Calculated properties

Calculations on a neutral indium monovacancy (site 2 of 5) in AlIn₅As₃Sb₃ [Pm] (pure-element reservoirs, 24-atom supercell) with optB86b-vdW (remark: doubtful: it includes the strain energy of another functional's geometry) yield a defect formation energy of 2.1 eV.

Calculations on the (100) surface of WFePt2 [I4/mmm] (7.5 Å film) with DFT-PBEsol yield a surface energy of 2.8 J/m².

With hybrid DFT (HSE06), we obtain for a neutral oxygen interstitial defect in intermetallic V₆RhCu [Pm3̄] (32-atom supercell) a density of states within about 0.4 eV of the Fermi level of 0.683 states/eV per atom.

Calculations on intermetallic TiNbAl₆ [P4/mmm] with OFR2 yield a volume of 15 Å³ per atom.

With hybrid DFT (HSE06), we obtain for the (112̄0) facet of intermetallic MnCo₃ [P6̄m2] (6.1 Å thin film) a calculated band gap of 0.0 eV.

With DFT-PBEsol, we obtain for Al2Ge2O7 [Fd-3m] a calculated band gap of 2.7 eV.

Calculations on the (110) facet of TlCl (thallium chloride) [Fm3̄m] (11.2 Å thin film) with TM yield an ionization potential of 5.2 eV.

With optPBE-vdW, we obtain for Zr3TeSe2 [R32] a bulk modulus of 105 GPa.

With DFT (r2SCAN), we obtain for a neutral nickel antisite on the antimony site (4-fold site) in Ca₂MgNi₄Sb₃ (calcium magnesium nickel antimonide) [P4̄m2] (30-atom supercell) a density of states within about 0.4 eV of the Fermi level of 0.648 states/eV per atom.

Calculations on ScInGaCrO6 [R3] with PET-OMat-S (machine-learned potential) yield an elastic Debye temperature of 558.6 K.

With PET-MAD-S 1.6 (machine-learned potential), we obtain for Pt4Pd5Zn [Pmmm] a bulk modulus of 186 GPa.

Calculations on PtPdGe₂S₈ [C2/m] with vdW-DF2 (remark: doubtful: it includes the strain energy of another functional's geometry) yield an energy of formation of -0.2 eV per atom.

Calculations on a neutral Y interstitial in YGa3 [Pm-3m] (32-atom cell) with DFT (LDA) yield a density of states within about 0.4 eV of the Fermi level of 0.419 states/eV per atom.

With hybrid DFT (HSE06), we obtain for the (112̄0) facet of Cs₂PbF₆ (cesium lead fluoride) [P3̄m1] (6.4 Å thin film) an ionization potential of 9.1 eV.

With DFT-PBEsol, we obtain for As substituting for Ge in Co6SiGe2 [P-62m] (1 in 6) a density of states within about 0.4 eV of the Fermi level of 1.245 states/eV per atom, a spin polarisation near the Fermi level of -52.42 %, a net spin moment of the cell of 15.22 μB and a largest spin moment on one atom of 0.963 μB.

With DFT (LDA), we obtain for a slab cut parallel to the (100) plane of SrZn₂As₂ (strontium zinc arsenide) (~8 Å thick, indexed on the ordered crystal's axes, outermost As replaced by Bi) a work function of 3.5 eV.

Calculations on a neutral Al-on-Ta antisite in TaCu2Al [P4mm] (32-atom cell) with r2SCAN+SOC yield a density of states within about 0.4 eV of the Fermi level of 0.384 states/eV per atom.

With DFT-PBEsol, we obtain for the (10-11) surface of FeNi6 [R-3] (8.2 Å film) a surface energy of 2.8 J/m².

Calculations on a tellurium-for-iodine substitution in γ-Ag₃SI (1 out of 9) with DFT (r2SCAN) yield a substitution energy of 1.2 eV.

Calculations on an ultrathin sheet of InGa₂Te₃ (indium gallium telluride) [Cm] (layer number N = 1) with r2SCAN+rVV10 yield a hole mass (harmonic mean over directions) of 0.345 m_e.

With optB88-vdW, we obtain for a palladium-for-rhodium substitution (next to 8 Rh and 4 Ru) in intermetallic Ru₄Rh₅ [I4/mmm] (1 out of 15) (remark: doubtful: it includes the strain energy of another functional's geometry) a substitution energy of 0.2 eV.

Calculations on an indium-for-scandium substitution in scheelite VScO₄ (1 out of 4) with hybrid DFT (HSE06) yield a substitution energy of 5.6 eV.

Calculations on Zr₃Pd₂Pt₂As₄ (zirconium palladium platinum arsenide) [Fmm2] with hybrid DFT (HSE06) yield a volume of 20 Å³ per atom.

Calculations on a calcium-for-europium substitution in Bi₂EuO₄Br [P4/mmm] (1 out of 4) with DFT (r2SCAN) yield a substitution energy of 2.1 eV.

With DFT (r2SCAN), we obtain for the (010) facet of intermetallic MnRh₆Al₅ [Cmmm] (18.9 Å thin film) a net moment of 0.4 μB per atom.

Calculations on Sr2Ni2Pd4Sn [C2] with DFT (r2SCAN) yield a calculated band gap of 0.0 eV.

With DFT-PBEsol, we obtain for intermetallic Rh₄Ni [I4/m] a density of states within about 0.4 eV of the Fermi level of 1.497 states/eV per atom.

With PET-OMat-S+D3(BJ) (machine-learned potential), we obtain for Zn₅HgSe₆ (zinc mercury selenide) [P1] an elastic Debye temperature of 249.6 K.

Calculations on In2Ga2S3Se [Cm] with DFT (LDA) yield a hole mass (harmonic mean over directions) of 0.314 m_e.

With DFT-PBEsol, we obtain for a manganese-for-vanadium substitution (site 2 of 3) in V₅B₆ (vanadium boride) [Cmmm] (1 out of 20) a density of states within about 0.4 eV of the Fermi level of 0.413 states/eV per atom, a spin polarisation near the Fermi level of 2.06 %, a net spin moment of the cell of 0.608 μB and a largest spin moment on one atom of 0.498 μB.

Calculations on intermetallic VIr₂ [I4₁/amd] with PBEsol+DMFT yield a calculated band gap of 0.0 eV.

Calculations on Co2Ni [I41/amd] with DFT (r2SCAN) (remark: doubtful: it includes the strain energy of another functional's geometry) yield an energy of formation of 0.0 eV per atom.